Calculated properties

At the r²SCAN on r²SCAN+rVV10 geometries level, intact adsorbed W(CO)6 on Ru(0001) with one hcp-bound O atom per four top-layer Ru atoms (2×2 periodicity) (at a coverage of 0.99/nm²) (remark: at best metastable, as a reacted form is lower) shows a surface work function in the presence of the adsorbate of 4.98 eV.